Simulation summary

strontium digallide in #191, at the lattice parameters of LaGa2
functional: DFT-PBEsol
N(E) within ~0.2 eV of EF: 0.602 states/eV per atom
avg. Fermi velocity vF: 4.331 10⁵ m/s
ħω_p (directional average): 3.930 eV
intraband plasma frequency ωp (E ∥ ab): 4.057 eV
ħω_p,c: 3.664 eV
bulk resistivity × MFP, directional mean: 17.41 10⁻¹⁶ Ω m²

Ti3Zn2Ga in #123
functional: hybrid DFT (HSE06)
N(E) within ~0.2 eV of EF: 0.685 states/eV per atom
elastic modulus C11: 121.7 GPa
elastic modulus C12: 142.1 GPa
elastic modulus C13: 97.48 GPa
elastic modulus C33: 154.6 GPa
elastic modulus C44: 98.92 GPa

HfAlC2 in #123, +2.4% strain along [001], no Poisson relaxation
functional: DFT (r2SCAN)
N(E) within ~0.2 eV of EF: 0.590 states/eV per atom
avg. Fermi velocity vF: 4.470 10⁵ m/s
energy relative to the unstrained structure: 6.357 meV/atom
tension-positive uniaxial stress: 7.580 GPa

Ti2S2SeTe in #156
functional: r2SCAN+D3(BJ)
N(E) within ~0.2 eV of EF: 0.370 states/eV per atom

Mn5Fe in #189, shear strain of +2.25% between the [11-20] and [1-100] directions
functional: LAK
N(E) within ~0.2 eV of EF: 1.180 states/eV per atom

Cu3SbS4 in #215, -2.4% [111] uniaxial strain
functional: optB88-vdW
N(E) within ~0.2 eV of EF: 0.402 states/eV per atom
energy relative to the unstrained structure: 2.537 meV/atom
tension-positive uniaxial stress: -1.563 GPa

TaRuCoZn in F-43m
functional: DFT (r2SCAN)
N(E) within ~0.2 eV of EF: 0.129 states/eV per atom

CrCu3As2 in #115
functional: DFT (r2SCAN)
N(E) within ~0.2 eV of EF: 0.455 states/eV per atom
DOS spin polarization near EF: 51.01 %
largest atomic spin magnetic moment: 2.742 μ_B

TiVGe2Si2 in #5
functional: DFT (LDA)
N(E) within ~0.2 eV of EF: 0.378 states/eV per atom

InAgSn8 in #21, at the lattice parameters of AgAuSn8
functional: HISS
N(E) within ~0.2 eV of EF: 0.418 states/eV per atom

CaRh2TlPb in #107, external pressure of 5 GPa
functional: OFR2
N(E) within ~0.2 eV of EF: 0.425 states/eV per atom

ScTa5 in #65
functional: rSCAN
N(E) within ~0.2 eV of EF: 1.382 states/eV per atom

NiCo3GeSi3 in R3
functional: DFT-PBEsol
N(E) within ~0.2 eV of EF: 0.396 states/eV per atom
Voigt–Reuss–Hill shear modulus: 104.3 GPa
Young's modulus (Voigt–Reuss–Hill average): 269.8 GPa
elastic modulus C11: 363.9 GPa
elastic modulus C12: 145.7 GPa
elastic modulus C13: 144.5 GPa

MgAl3 in Pm-3m, on the lattice of MgGa3
functional: PBEsol+SOC
N(E) within ~0.2 eV of EF: 0.349 states/eV per atom

HfTaAsP in #186
functional: vdW-DF3-opt1
N(E) within ~0.2 eV of EF: 0.402 states/eV per atom

MoPt2 in #139, at the lattice parameters of TaPt2
functional: DFT (r2SCAN)
N(E) within ~0.2 eV of EF: 0.795 states/eV per atom
avg. Fermi velocity vF: 2.237 10⁵ m/s

PbHg4S3Se2 in C2/m
functional: EV93
N(E) within ~0.2 eV of EF: 0.097 states/eV per atom

beta-magnesium silver antimonide
functional: DFT (LDA)
N(E) within ~0.2 eV of EF: 0.150 states/eV per atom

Sc3Ru2Au in P4/mmm
functional: vdW-DF3-opt1
N(E) within ~0.2 eV of EF: 0.424 states/eV per atom

TaAu3 in #187
functional: optB88-vdW
N(E) within ~0.2 eV of EF: 0.449 states/eV per atom
avg. Fermi velocity vF: 6.253 10⁵ m/s

YPdZnSi2 in #119
functional: DFT (LDA)
N(E) within ~0.2 eV of EF: 0.198 states/eV per atom

In3NAs2 in P3m1
functional: revTPSS
N(E) within ~0.2 eV of EF: 0.133 states/eV per atom

HfLiNi in #107
functional: DFT (r2SCAN)
N(E) within ~0.2 eV of EF: 0.382 states/eV per atom
avg. Fermi velocity vF: 4.483 10⁵ m/s
ħω_p (directional average): 3.860 eV
intraband plasma frequency ωp (E ∥ ab): 4.052 eV
ħω_p,c: 3.445 eV
bulk resistivity × MFP, directional mean: 16.17 10⁻¹⁶ Ω m²

CaCuGa2Si in #44
functional: DFT (r2SCAN)
N(E) within ~0.2 eV of EF: 0.194 states/eV per atom
ħω_p (directional average): 4.816 eV
bulk resistivity × MFP, directional mean: 19.74 10⁻¹⁶ Ω m²